First-principles data

compound	system	theory	remark	result
amorphous phase of InGaZnO4 (270 K/ps quench)	Ga atom (bonded to 4 O and 1 H; to 4 O without the defect; 1.71 Å from the defect) at an O vacancy holding two H (charge +2; as one H on metal and a hydroxyl; the missing O was bonded to 1 In, 1 Ga and 2 Zn; nearest metals Ga at 1.8 Å, Zn at 2.1 Å, In at 2.3 Å, Zn at 2.5 Å and Zn at 3.3 Å)	r2SCAN	not checked against measurements; a learned potential made the glass; without the cell's charged background, about 0.2 eV higher per unit of positive charge; with the core hole its sign may differ	initial-state Ga 1s core-level binding energy shift relative to the Ga average in the defect-free film 0.33 eV; initial-state Ga 1s core-level binding energy shift relative to the same atom in the defect-free structure 0.00 eV
Al_4 on the (101) surface of α-cristobalite SiO2 bearing 4.9 F atoms per nm²	unreacted with the surface	r2SCAN+rVV10	this method missed its lab check; rests on an intact structure that is metastable against reacting with the surface	energy of the heaped or upright form less the flat-lying form 0.04 eV